DFT results

Crystal & Method & Remark & Result \\
\hline
amorphous Ge25In20As6Se49 & r2SCAN+rVV10 & a learned potential made the glass & harmonic specific heat at 100 K 0.215 kJ/(kg K); harmonic specific heat at 150 K 0.253 kJ/(kg K); harmonic specific heat at 200 K 0.270 kJ/(kg K); harmonic specific heat at 250 K 0.278 kJ/(kg K); harmonic specific heat at room temperature 0.283 kJ/(kg K); harmonic specific heat at 400 K 0.289 kJ/(kg K) \\
amorphous Ge28Se49Te23 & r2SCAN+rVV10 & a learned potential made the glass & harmonic specific heat at 500 K 0.277 kJ/(kg K); harmonic specific heat at 600 K 0.279 kJ/(kg K) \\
amorphous Ge17Se55Te28 & r2SCAN+rVV10 & a learned potential made the glass & harmonic specific heat at 100 K 0.199 kJ/(kg K); harmonic specific heat at 150 K 0.231 kJ/(kg K); harmonic specific heat at 200 K 0.247 kJ/(kg K); harmonic specific heat at 250 K 0.256 kJ/(kg K); harmonic specific heat at room temperature 0.260 kJ/(kg K); harmonic specific heat at 400 K 0.266 kJ/(kg K) \\
a-HfO$_2$-MgO-TiO$_2$-SiO$_2$ (23 mol% MgO, 12 mol% TiO$_2$ and 5 mol% SiO$_2$, balance HfO$_2$) & r2SCAN+rVV10 & a learned potential made the glass & harmonic specific heat at 100 K 0.136 kJ/(kg K); harmonic specific heat at 150 K 0.210 kJ/(kg K); harmonic specific heat at 200 K 0.269 kJ/(kg K); harmonic specific heat at 250 K 0.313 kJ/(kg K); harmonic specific heat at room temperature 0.346 kJ/(kg K); harmonic specific heat at 400 K 0.389 kJ/(kg K) \\
a-Si$_{0.69}$Ca$_{0.31}$O$_x$N$_y$ (N/(N+O) = 0.52) & r2SCAN+rVV10 & a learned potential made the glass & harmonic specific heat at 100 K 0.241 kJ/(kg K); harmonic specific heat at 150 K 0.391 kJ/(kg K); harmonic specific heat at 200 K 0.517 kJ/(kg K); harmonic specific heat at 250 K 0.621 kJ/(kg K); harmonic specific heat at room temperature 0.706 kJ/(kg K); harmonic specific heat at 400 K 0.831 kJ/(kg K) \\
a-As$_{18}$Se$_{82}$ & r2SCAN+rVV10 & a learned potential made the glass & harmonic specific heat at 100 K 0.229 kJ/(kg K); harmonic specific heat at 150 K 0.268 kJ/(kg K); harmonic specific heat at 200 K 0.288 kJ/(kg K); harmonic specific heat at 250 K 0.298 kJ/(kg K); harmonic specific heat at room temperature 0.304 kJ/(kg K); harmonic specific heat at 400 K 0.310 kJ/(kg K) \\
a-B$_{0.65}$Al$_{0.35}$O$_{1.5}$ & r2SCAN+rVV10 & a learned potential made the glass & harmonic specific heat at 500 K 1.15 kJ/(kg K); harmonic specific heat at 600 K 1.23 kJ/(kg K) \\
a-La$_2$O$_3$-HfO$_2$-Al$_2$O$_3$ (29.5 mol% La$_2$O$_3$ and 22 mol% Al$_2$O$_3$, balance HfO$_2$) & r2SCAN+rVV10 & a learned potential made the glass & harmonic specific heat at 100 K 0.151 kJ/(kg K); harmonic specific heat at 150 K 0.222 kJ/(kg K); harmonic specific heat at 200 K 0.276 kJ/(kg K); harmonic specific heat at 250 K 0.317 kJ/(kg K); harmonic specific heat at room temperature 0.347 kJ/(kg K); harmonic specific heat at 400 K 0.385 kJ/(kg K) \\